DFT results

Within B2GP-PLYP-D3(BJ)//ωB97X-D3(BJ), the unimolecular gas-phase decomposition of Ga(CF$_3$)$_2$ to Ga(CF$_3$) + CF$_3$ (remark: not checked against measurements) is found to have a bond dissociation energy D_0 of 1.09 eV.
the intermediate in the aqueous cleavage of the Ge-O bond of GeH(GeH3)2-OH (a cluster model of germanium) by H3PO4 (3 further explicit waters, etchant at 1 mol/L, associative path; at this point: adduct) was studied in ωB97M-V/SMD//B3LYP-D4, where its Wiberg bond index of the Ge–O bond to the leaving group equals 0.16, its IAO partial charge of the central Ge equals 0.51 e and its q$_{IAO}$(leaving O) equals -0.76 e.
One CO2 molecule in organosilicate glass (SiCOH) with one methyl group to three Si (modelled as Si30C10O55H30) (at one cell's bottleneck, centred 2.36 Å from the nearest atom of the undisturbed glass, closest contact O to H 2.35 Å) was studied in rev-vdW-DF2 on r²SCAN+rVV10 geometries (remark: not checked against measurements; the glass is a bond-switching model; one of the path's saddles is unconfirmed, so the barrier may be too low), where its E$_{TS}$ − E$_{gas}$ for permeation (TS: highest point of the easiest path through the glass, gas: free-gas reference state) equals 0.56 eV and its migration barrier from the lowest-energy site to the highest saddle point on the most favorable path through the glass equals 0.90 eV.
Within ωB97M-V//ωB97X-D3(BJ), the gas-phase dissociative electron attachment e⁻ + WBr3 → WBr2 + Br⁻ (remark: not checked against measurements) is found to have a thermodynamic energy threshold E$_{thr}$ at 0 K of 0.49 eV.
Within RPBE//rev-vdW-DF2, CH$_3$I(ads) → CH$_3$(ads) + I(ads) on hexagonal MoSi$_2$(10$\bar{1}$1) (Si termination) (remark: not checked against measurements; the surface itself rearranges) is found to have a reaction energy at infinite separation of the adsorbed species of -1.49 eV.
Within HISS, a single F-for-O substitution in an amorphous oxide with cation composition In:Ga:Zn = 1:3:6 (O site with Ga–O = 1.87 Å and Zn–O = 1.97, 2.05, 2.05 Å before defect formation) (remark: a learned potential made the glass; not checked against measurements; one site in one model; includes a lasting rearrangement of the glass) is found to have a reaction energy for filling the oxygen vacancy with ½F$_2$ (charge state 0 → +1, Fermi level at the CBM, negative if favorable) of -4.70 eV and a reaction energy for filling the oxygen vacancy with ½F$_2$ (charge state +2 → +1, Fermi level at the CBM, negative if favorable) of -5.42 eV.
Within optB88-vdW//rev-vdW-DF2, N(CH$_3$)$_2$(ads) on Mo(110) (1.12 nm² surface supercell) is found to have a Ē_f per adsorbate (θ = 0.9 nm⁻², zero of energy: CH$_4$(g), NH$_3$(g), H$_2$(g)) of 0.49 eV, a Ē_f per adsorbate (θ = 1.8 nm⁻², zero of energy: CH$_4$(g), NH$_3$(g), H$_2$(g)) of 0.49 eV, a Ē_f per adsorbate (θ = 2.7 nm⁻², zero of energy: CH$_4$(g), NH$_3$(g), H$_2$(g)) of 0.50 eV, a Ē_f per adsorbate (θ = 3.6 nm⁻², zero of energy: CH$_4$(g), NH$_3$(g), H$_2$(g)) of 0.50 eV, a Ē_f per adsorbate (θ = 4.5 nm⁻², zero of energy: CH$_4$(g), NH$_3$(g), H$_2$(g)) of 0.71 eV and a Ē_f per adsorbate (θ = 5.3 nm⁻², zero of energy: CH$_4$(g), NH$_3$(g), H$_2$(g)) of 0.83 eV.
the electron-impact fragmentation of SeH(NH$_2$) gas into the anion SeH⁻ and the cation NH$_2$⁺ was studied in CCSD(T)//ωB97X-D3(BJ) (remark: not checked against measurements), where its thermodynamic energy threshold E$_{thr}$ at 0 K equals 11.32 eV.
acac adsorbed on Co/Si-terminated CoSi(100) precovered with 15.4 Si per nm² (1.56 nm² cell, acac: acetylacetonate) was studied in RPBE//rev-vdW-DF2 (remark: the same calculation in rev-vdW-DF2 missed its lab check on clean surfaces; the surface itself rearranges; an adsorbed state may be short-lived; the layer is metastable), where its ΔE$_f$ (vs. CH$_4$(g), H$_2$O(g), H$_2$(g)) equals 5.91 eV.
The reaction H* → H(g) (desorption of a radical) at a surface Ga atom on otherwise clean GaAs(001)-c(4×4)α (a neighbouring As bears nothing, the dimer is the middle one of its block, 1.28 nm² cell) was studied in r²SCAN+rVV10 (remark: not checked against measurements), where its desorption energy equals 2.17 eV.
the aqueous equilibrium [Hf(H2O)8]⁴⁺ + Cl⁻ ⇌ [HfCl(H2O)7]³⁺ + H2O was studied in ωB97M-V/SMD//B3LYP-D4 with no outer waters (remark: this method missed its lab check; the method's mean absolute error on like measurements is 8.1 log units), where its log10 of the association constant at 25 °C equals 7.9 and its standard free energy of reaction (ΔG°_r, 25 °C) equals -45.0 kJ/mol.
Within scalar-relativistic LDA, an isolated pair of neutral Pd and La atoms (lowest electronic state found, head-on collision, by centre-of-mass energy) (remark: not checked against measurements) is found to have an apsis of the collision at 1 eV of 1.753 Å, an apsis of the collision at 3 eV of 1.704 Å, an apsis of the collision at 10 eV of 1.589 Å, an apsis of the collision at 30 eV of 1.418 Å, an apsis of the collision at 100 eV of 1.188 Å and an apsis of the collision at 300 eV of 0.968 Å.
Within PBEsol ΔSCF on HSE06 geometries, a Si atom (bonded to 5 O at 1.65 to 1.74 Å; bonded to the added O; 1.9 Å into the amorphous SiO2 from the interface at the C face (000-1) of 4H-SiC) at interstitial O (charge -2; 0.6 Å into the amorphous SiO2 from the interface at the C face (000-1) of 4H-SiC) in a stack of nitrided SiO2 on the polar faces of 4H-SiC (remark: atoms' shifts narrowly missed their lab check; one small model of the interface; a lower structure may be missing; the frozen core made Si's shifts 12% too large in test molecules; includes this model's interface dipole) is found to have a Si 2p BE shift (reference: mean peak position inside defect-free 4H-SiC) of 0.38 eV, an initial-state component of the Si 2p binding-energy shift, referenced to the average peak position inside pristine 4H-SiC of -0.72 eV and a final-state term of ΔBE(Si 2p) vs. avg. BE inside defect-free 4H-SiC of 1.10 eV.
Within RPBE, the Σ13 (431)/[$\bar{1}$11] symmetric tilt CSL boundary in an fcc Au bicrystal (remark: the same calculation in r2SCAN missed its lab check; may depend on the cell's size) is found to have an interfacial energy of the grain boundary of 0.343 J/m2.
the gas-phase dissociative electron attachment e⁻ + TMDSO → (CH3)2SiHOSiH(CH2)CH3⁻ + H (parent molecule: 1,1,3,3-tetramethyldisiloxane) was studied in CCSD(T)//ωB97X-D3(BJ) (remark: not checked against measurements), where its thermodynamic energy threshold E$_{thr}$ at 0 K equals 2.93 eV.
Ge on Zr's site next to interstitial F in monoclinic ZrO2 [P21/c] (charge -1, on the O site with 3 Zr at 2.05 to 2.16 Å, atom: O with 1 Ge at 1.83 Å and 3 Zr at 2.26 to 2.44 Å, 1.8 Å from the defect) was studied in PBEsol ΔSCF on r²SCAN geometries (remark: such values missed their lab check), where its ΔE$_B$(O 1s) relative to the same site in the perfect lattice equals 0.50 eV and its O 1s core-level binding energy shift relative to the average over O sites in the perfect crystal equals 0.73 eV.
the gas-phase reaction WF6 + cyclo[CH2SiH2CH2SiH2] → W(CH2SiH2CH2SiH2F)F5 (second reactant: a molecular model of a carbosilane ring of two Si; surface modeled: a low-k organosilicate) was studied in ωB97X-D3(BJ), where its r_W–F (broken bond, product geometry) equals 4.46 Å, its Mayer bond order of the broken W-F bond in the product equals 0.00, its d(W–C) of the new bond in the product equals 2.08 Å, its MBO(W–C) for the new bond in the product equals 1.10, its d(Si–F) of the new bond in the product equals 1.61 Å and its MBO(Si–F) for the new bond in the product equals 1.03.
The etch step (*O)3Si(CF3) + HF(g) + H2O(g) → (*O)2SiF(CF3) + *OH + H2O(g) (HF breaking the Si-O back bond, with H2O as the proton's relay) on α-cristobalite SiO$_2$(101) surface with 4.9 single silanols/nm² (1.63 nm² supercell) was studied in r²SCAN+rVV10, where its E$_{HOMO}$ − E$_{vac}$ of the slab before reaction equals -8.40 eV, its E$_{LUMO}$ (slab, before reaction, vs. vacuum) equals -1.65 eV, its slab HOMO energy vs. vacuum after reaction, with any gas-phase product removed equals -7.80 eV and its E$_{LUMO}$ of the reacted slab (E$_{vac}$ = 0, any gas product removed) equals -1.36 eV.
Within PBEsol (partly with r²SCAN force constants) + T-matrix and Boltzmann transport, Ca on C's site in 3C-SiC [F-43m] (charge +3, 1 unpaired electron, Ca relaxed off the site, no free-carrier scattering) (remark: the same calculation in r2SCAN missed its lab check on dopants that give free carriers; the defect's scattering is probably a little low; leaves out scattering by the defect's spin or reorientation; may not be converged in the phonon mesh; from a small supercell, whose images affect the defect strongly) is found to have a κ$_L$ at 300 K with 1 × 10¹⁷ defects/cm³ of 480 W m-1 K-1, a κ$_{ph}$ (T = 300 K, n$_{def}$ = 1 × 10¹⁸ cm⁻³) of 456 W m-1 K-1, a κ$_{lat}$(300 K) at a defect concentration of 1×10¹⁹ cm⁻³ of 340 W m-1 K-1 and a lattice thermal conductivity at 300 K for a defect concentration of 1 × 10²⁰ cm⁻³ of 159 W m-1 K-1.
Within r²SCAN+rVV10, wurtzite-structure GaN containing 16.7 at.% zinc and 16.7 at.% silicon relative to total cations ((0001) epitaxial film, -2% biaxial strain, alloy modeled by one Ga$_{32}$Zn$_8$Si$_8$N$_{48}$ SQS) (remark: not checked against measurements) is found to have an ε$_⊥$(0) relative to c at fixed strain of 9.37 and an ε$_{zz}$ (static, z ∥ c) at constant strain of 10.67.
Within RPBE//r²SCAN+rVV10, the reaction SiMe3(OMe) → SiMe3* + OMe* (SiMe3(OMe) = methoxytrimethylsilane) on pristine Cu(111) (0.88 nm² surface unit cell) (remark: r2SCAN+rVV10 missed its lab check on barriers) is found to have a reaction barrier from the adsorbed state of 1.91 eV and an E$_{TS}$ relative to the separated reactants of 2.51 eV.
a single Cl-for-O substitution in an amorphous oxide with cation composition In:Ga:Zn = 3:2:1 (O site with Zn–O = 2.01 Å and In–O = 2.04, 2.10 Å before defect formation, E$_F$ = E$_{CBM}$, chemical potentials from ½Cl$_2$ and ½O$_2$) was studied in HISS (remark: a learned potential made the glass; not checked against measurements; one site in one model), where its E$_f$ (q = +1) equals 1.36 eV.
In_i in amorphous Si$_3$N$_4$ (charge state +1, averaged over the lowest-energy site in each cell) was studied in r2SCAN meta-GGA (remark: a learned potential made the glass; the guest binds to a flaw of the glass in some cells), where its Bader effective charge of In, positive for electron loss equals 0.90 e and its net magnetic moment (spin) equals 0 μB.
the gas-phase ion-pair formation e⁻ + InCl2(OPh) → InCl(OPh)⁺ (rearranged) + Cl⁻ + e⁻ was studied in B2GP-PLYP-D3(BJ)//ωB97X-D3(BJ) (remark: not checked against measurements), where its thermodynamic energy threshold E$_{thr}$ at 0 K equals 7.60 eV.